formula; space group; case; functional; result
NiCu2Al; P2/m; +1% biaxial strain in the (001) plane; LDA; "D(E) averaged from about 0.2 eV below to about 0.2 eV above EF 0.453 states/eV per atom; mean magnitude of the group velocity on the Fermi surface 5.299 10⁵ m/s"
tetragonal Mn₂CuAgSb₂; P-4m2; ε_biax = +1.5% in the (001) plane; PBEsol; "D(E) averaged from about 0.2 eV below to about 0.2 eV above EF 0.536 states/eV per atom; max. atomic spin moment ms 3.608 μ_B; strain energy per atom 1.755 meV per atom; mean in-plane stress σ∥ (positive = tensile) 1.137 GPa"
CsCl-type ZnAg; -; +1% uniaxial strain parallel to [111]; PBEsol+SOC; "D(E) averaged from about 0.2 eV below to about 0.2 eV above EF 0.249 states/eV per atom; mean magnitude of the group velocity on the Fermi surface 13.96 10⁵ m/s"
AuAg3In; R3m; +1.5% biaxial strain in the (0001) plane; PBEsol; "D(E) averaged from about 0.2 eV below to about 0.2 eV above EF 0.319 states/eV per atom; mean in-plane stress σ∥ (positive = tensile) 1.786 GPa"